| crystal | space group | case | theory | remark | result |
|---|---|---|---|---|---|
| post-reaction complex of the gas-phase protolysis WOF₃I + HI → WOF₂I₂ + HF | - | calculated as a singlet | ωB97M-V//ωB97X-D3(BJ) | not checked against measurements | enthalpy change from the free reactants at 298 K 1.6 kJ mol⁻¹ |
| fluorinated monoclinic ZrO2(-111), with 18.0 F per nm² | - | reaction Zr(acac)3* + F* + Sn(acac)2(g) → Zr(acac)4* + SnF(acac)(g) at a top Zr atom (originally bonded to 6 F; already out on the surface, 6.4 Å from its lattice site), in a rebuilt form of the surface, 1.33 nm² cell | r²SCAN+rVV10 | not checked against measurements; a state may be metastable; crowded by its periodic images; the surface has many rebuilt forms, and lower ones may exist; the surface is metastable, as it has a lower form | reaction energy of the ligand's uptake 0.43 eV |
| BF3 adsorbed on hydroxylated β-Ga2O3(010), with 5.8 terminal OH and 5.8 bridging OH per nm² | - | coverage 0.73 per nm², intact | r²SCAN+rVV10 | a bond of the surface opens | surface deformation energy 1.40 eV; distortion energy of the adsorbate, E_dist,ads 2.25 eV; ΔE_int of the deformed adsorbate and slab -5.32 eV; nonlocal dispersion contribution to the adsorption energy -0.29 eV; adsorption ΔZPE 0.03 eV; ω_max of the adsorbate (harmonic) 1086 cm^-1 |
| Sb on Si's site near the interface of SiO2 on Si0.75Ge0.25(001) strained to Si | - | 1.7 Å deep in the a-SiO₂ layer measured from interface 1, bonded to 4 O | DFT (r2SCAN) | one site in one model; shallow levels aren't counted; includes a wider rearrangement of the stack | stable charge state at the VBM of Si₀.₇₅Ge₀.₂₅ 0.00 e; equilibrium charge state with E_F at the conduction band edge of Si₀.₇₅Ge₀.₂₅ -1 e |
| hydroxylated monoclinic ZrO2(001), with 7.5 bridging OH per nm² | - | reaction O-H* + InMe3 → O-InMe2* + CH4 (first ligand exchange), 1.07 nm² cell | RPBE//r²SCAN+rVV10 | not checked against measurements | ΔE_ads of the pre-reaction complex (negative when bound) 0.25 eV; ΔE from infinitely separated reactants to infinitely separated products -1.12 eV; energy of the separated products relative to the separated reactants for the best site identified -1.02 eV; reaction energy from isolated reactants to adsorbed products (before desorption) -0.97 eV; desorption energy of the gaseous byproduct -0.15 eV |
| amorphous SiO₂ with a surface OH concentration of 4.1 × 10¹⁴ cm⁻² | - | etch step (*O)SiF3 + HF(g) + NH3(g) → *OH + NH3(g) + SiF4(g) (HF breaking the last Si-O back bond, with NH3 as the proton's relay; once the site has reacted with 1 HF), four-coordinate silicon site, initial bond distances 1.56, 1.57 and 1.57 Å to fluorine and 1.59 Å to oxygen, 1.45 nm² cell | r²SCAN+rVV10 | not checked against measurements; one patch of a glass that a learned potential made; one site of one small amorphous model; the product is barely a minimum; the surface is metastable, as it has a lower form | reaction energy from the separated reactants to the adsorbed products, before desorption -1.17 eV |
| amorphous Ga-Zn-O with Ga:Zn = 2:1 | - | Ga atom (neighbours O at 1.82, 1.83, 1.84 and 2.05 Å; nearest metal Ga at 3.01 Å; 2.62 Å from the defect) at an O vacancy (charge +2; the missing O was bonded to 2 Ga and 1 Zn; nearest metals Zn at 1.8 Å, Ga at 2.1 Å, Ga at 2.6 Å, Zn at 3.0 Å and Ga at 3.3 Å) | r²SCAN ΔSCF | not checked against measurements; a learned potential made the glass; without the cell's charged background, about 0.2 eV higher per unit of positive charge | Ga 2p core-level shift (CLS) from the mean Ga binding energy in the pristine film 0.39 eV |
| Ni impurity at the Sigma 11 (332) symmetric tilt boundary about [11̄0] in fcc Cu | - | area per solute atom of 1.20 nm² | DFT (r2SCAN) | this method missed its lab check | segregation energy at the preferred site with respect to the substitutional position in bulk Cu (negative = exothermic) 0.00 eV |
| gaseous Ti(OMe)4(AsH3)⁺ | - | doublet, in loosely held pieces, cation of: (arsine)tetramethoxotitanium | ωB97X-D3(BJ) | - | Hirshfeld charge on Ti 0.71 e; Hirshfeld spin density on Ti 0.00 |
| first transition state in the aqueous cleavage of the Si-O bond of SiF3-OHf(OH)3 (a cluster model of a silicate of Hf) by H3PO4 | - | 3 further explicit waters, etchant at 1 mol/L, associative path; at this point: Si-O forms | ωB97M-V/SMD//B3LYP-D4 | - | WBI of the Si–O bond to the leaving group 0.84; IAO charge on the central Si atom 2.05 e; IAO-derived partial atomic charge on the O being displaced -0.95 e; forming-bond Si–O Wiberg index 0.18 |
| HCOOH* → COOH* + H* on Cp-precovered Ru(0001) (1.9 Cp/nm²) | - | lateral cell area: 1.59 nm² | harmonic transition-state theory on RPBE//rev-vdW-DF2 | any barrier to entering the layer is left out | log10 of the reactive uptake coefficient at 300 °C, excluding site blocking by the layer -9.1 |
| hydroxylated wurtzite ZnO(0001), with 5.6 bridging OH per nm² | - | surface Zn atom (bonded to 3 O, and to N of the adsorbate; 1.1 Å below the adsorbate-free surface's top heavy atom) beside the adsorbed product of the step O-Sn(iPr)(NMe2)2* + H2O → O-Sn(iPr)(NMe2)(OH)* + HNMe2 (earlier: Sn(iPr)(NMe2)3 binds at O-H and loses NMe2 as HNMe2), coverage 0.92 per nm² | r²SCAN on r²SCAN+rVV10 geometries | the slab has an unscreened polarization field; the product may have lower forms | ground-state Bader charge of Zn 1.24 e; Bader atomic charge q(Zn) in the core-hole final state, hole charge counted 1.80 e |
| a-In–Ga–Zn–O with cation ratio In:Ga:Zn = 2:1:2 | - | O atom (bonded to 1 In and 3 Zn; 2.91 Å from the defect) at interstitial H (charge -1; as H on metal; nearest metals Zn at 1.7 Å, Zn at 1.7 Å, In at 3.2 Å, In at 3.2 Å and Zn at 3.5 Å) | DFT (r2SCAN) | not checked against measurements; a learned potential made the glass; usually not the lowest form at this charge; without the cell's charged background, about 0.2 eV higher per unit of positive charge; with the core hole its sign may differ | initial-state ΔBE(O 1s) vs. the O mean in the defect-free film 0.16 eV; initial-state ΔBE(O 1s) vs. the same atom without the defect -0.02 eV |
| one H2 molecule on free-standing graphene with a four-atom hole (one C and its three neighbours) | - | permeation TS | rev-vdW-DF2 on r²SCAN+rVV10 geometries | the spin state depends on the k-mesh | net spin magnetisation 0.01 μB |
| ordered In₀.₅Al₀.₅P | #115 | point defect Nb_In | DD-RSH-CAM | - | nearest-neighbor Nb-P distance (charge state -1) 2.47 Å; distance of the Nb atom from the lattice site, charge -1 0.02 Å |
| a free-standing (101) film of 8 cation layers cut from polar orthorhombic (Pca21) HfO2 | - | polar axis c, with 1 × (O²⁻ added on the positive face and O²⁻ taken off on the negative face) per 36 Å² cell | r²SCAN+rVV10 | not checked against measurements; includes the effect of the field from its faces' net charge; the bare film is only metastable | energy change relative to the bare film per pair of surface charges added (negative = favorable) -0.644 eV |